At the SCAN+rVV10 level, fluorite-type CoSi2 [Fm-3m] (+1% biaxial strain in the (110) plane) shows a density of states within about 0.2 eV of the Fermi level of 0.326 states/eV per atom, a mean Fermi velocity of 7.780 10⁵ m/s, an energy relative to the unstrained cell of 2.333 meV/atom and a mean in-plane stress, positive in tension of 2.763 GPa.
At the GGA-PBEsol level, tantalum gallium silicide (Ta2GaSi) [R3m] shows a density of states within about 0.2 eV of the Fermi level of 0.571 states/eV per atom and a mean Fermi velocity of 3.979 10⁵ m/s.
At the HISS+SOC level, the Ta-Ag compound Ta2Ag [P4/nmm] shows a density of states within about 0.2 eV of the Fermi level of 0.443 states/eV per atom.
At the DFT-LDA level, strontium rhodium gallium nitride (Sr2RhGaN) [P4/mmm] shows a density of states within about 0.2 eV of the Fermi level of 0.555 states/eV per atom.
According to AM05, TiPtSi [P63mc] has a density of states within about 0.2 eV of the Fermi level of 0.336 states/eV per atom.
At the HISS level, La3AlO [Pm-3m] (+1.12% shear strain between [110] and [001]) shows a density of states within about 0.2 eV of the Fermi level of 0.464 states/eV per atom, an energy relative to the unstrained cell of 0.377 meV/atom and a shear stress of 0.442 GPa.
At the HSE level, yttrium gold copper germanide (Y2AuCuGe2) [P3m1] shows a density of states within about 0.2 eV of the Fermi level of 0.139 states/eV per atom.
At the BEEF-vdW level, the Re-Rh compound ReRh2 [Cmcm] (+1% (010) biaxial strain) shows a density of states within about 0.2 eV of the Fermi level of 0.712 states/eV per atom, an energy relative to the unstrained cell of 4.945 meV/atom and a mean in-plane stress, positive in tension of 5.650 GPa.
According to WC, A15 Cr3Ge (-3% (111) biaxial strain) has a density of states within about 0.2 eV of the Fermi level of 0.735 states/eV per atom.
At the GGA-PBEsol level, B4NP2Sb [P3m1] shows a density of states within about 0.2 eV of the Fermi level of 0.120 states/eV per atom.
At the HSE level, the Sc-Ni-Cu compound ScNi4Cu [F-43m] shows a density of states within about 0.2 eV of the Fermi level of 0.444 states/eV per atom.
At the r²SCAN level, TiSeTe [P6_3mc] shows a density of states within about 0.2 eV of the Fermi level of 0.388 states/eV per atom.
At the rev-vdW-DF2 level, famatinite (Cu3SbS4) shows a density of states within about 0.2 eV of the Fermi level of 0.198 states/eV per atom.
According to vdW-DF-cx, the Zr-Cu-Ga compound ZrCuGa [F-43m] has a density of states within about 0.2 eV of the Fermi level of 0.070 states/eV per atom.
At the PBEsol+SOC level, Mg3Y2Lu [P4/mmm] shows a density of states within about 0.2 eV of the Fermi level of 1.233 states/eV per atom.
At the HSE level, the La-Ir-Ga compound LaIrGa3 [I4mm] shows a density of states within about 0.2 eV of the Fermi level of 0.490 states/eV per atom, a shear modulus (Hill average) of 29.67 GPa, a Young's modulus (Hill average) of 80.31 GPa, an elastic constant C11 of 126.7 GPa, an elastic constant C12 of 55.16 GPa and an elastic constant C13 of 82.05 GPa.
According to SOGGA, calcium platinum silicide (CaPtSi2) [P6_3/mmc] (remark: doubtful: the average over energy may be far from the value at the Fermi level itself, and can even change the other way) has a density of states within about 0.2 eV of the Fermi level of 0.331 states/eV per atom.
According to DFT-LDA, yttrium nickel mercury silicide (YNiHgSi2) [I-4m2] has a density of states within about 0.2 eV of the Fermi level of 0.239 states/eV per atom.
At the r2SCAN+rVV10 level, hcp Fe [P6_3/mmc] (-0.75% (11-20) biaxial strain) shows a density of states within about 0.2 eV of the Fermi level of 1.135 states/eV per atom, a mean Fermi velocity of 3.883 10⁵ m/s, an energy relative to the unstrained cell of 2.339 meV/atom and a mean in-plane stress, positive in tension of -5.196 GPa.
According to MS2, CaMgPd2Ga2 [P-3m1] has a density of states within about 0.2 eV of the Fermi level of 0.393 states/eV per atom.
At the HSE level, the Sc-Mn-Zn compound Sc3Mn2Zn [P4/mmm] shows a density of states within about 0.2 eV of the Fermi level of 0.626 states/eV per atom, a spin polarisation near the Fermi level of -13.18 % and a largest spin moment on one atom of 4.399 μB.
According to N12, the Sr-Zn-Al compound Sr2Zn3Al [Cm] has a density of states within about 0.2 eV of the Fermi level of 0.553 states/eV per atom.
At the PBEsol+D3(BJ) level, the La-Cu-Al-Ga compound LaCuAl2Ga [I4mm] (-1.5% (001) biaxial strain) shows a density of states within about 0.2 eV of the Fermi level of 0.265 states/eV per atom, an energy relative to the unstrained cell of 3.536 meV/atom and a mean in-plane stress, positive in tension of -2.078 GPa.
At the r2SCAN+SOC level, the Ba-Al-Zn-Ga compound BaAlZn2Ga2 [P-3m1] (keeping the BaMgZn2Ga2 lattice) shows a density of states within about 0.2 eV of the Fermi level of 0.453 states/eV per atom.
At the r2SCAN+SOC level, CaPdAg4 [F-43m] shows a density of states within about 0.2 eV of the Fermi level of 0.260 states/eV per atom.
According to r²SCAN, Zr3NbCN3 [Amm2] has a density of states within about 0.2 eV of the Fermi level of 0.316 states/eV per atom.
According to HSE, gold tin antimonide (Au2SnSb) [R-3m] has a density of states within about 0.2 eV of the Fermi level of 0.394 states/eV per atom, a mean Fermi velocity of 11.12 10⁵ m/s, a shear modulus (Hill average) of 15.99 GPa, a Young's modulus (Hill average) of 45.07 GPa, an elastic constant C11 of 109.7 GPa and an elastic constant C12 of 60.99 GPa.
According to r2SCAN+rVV10, TiPTe [Immm] (keeping the TiPSe lattice) has a density of states within about 0.2 eV of the Fermi level of 0.098 states/eV per atom.
According to AM05, the Mg-Co-Ga compound Mg2Co3Ga [R-3m] (-1% (0001) biaxial strain) has a density of states within about 0.2 eV of the Fermi level of 0.910 states/eV per atom, a spin polarisation near the Fermi level of -52.61 % and a largest spin moment on one atom of 1.313 μB.
At the HSE level, BaCu4As2 [Cmmm] (at 5 GPa) shows a density of states within about 0.2 eV of the Fermi level of 0.279 states/eV per atom.
According to GGA-PBEsol, IrPtAl2 [Cmmm] has a density of states within about 0.2 eV of the Fermi level of 0.233 states/eV per atom, a mean Fermi velocity of 9.157 10⁵ m/s, a shear modulus (Hill average) of 98.05 GPa, a Young's modulus (Hill average) of 256.9 GPa, a Drude plasma energy (mean over directions) of 6.616 eV and a resistivity times mean free path, ρλ (mean over directions) of 12.04 10⁻¹⁶ Ω m².
At the GGA-PBEsol level, Ru3Pd3Ge2Si [P-6] shows a density of states within about 0.2 eV of the Fermi level of 0.975 states/eV per atom, a shear modulus (Hill average) of 47.98 GPa, a Young's modulus (Hill average) of 133.6 GPa, an elastic constant C11 of 264.7 GPa, an elastic constant C12 of 203.8 GPa and an elastic constant C13 of 172.5 GPa.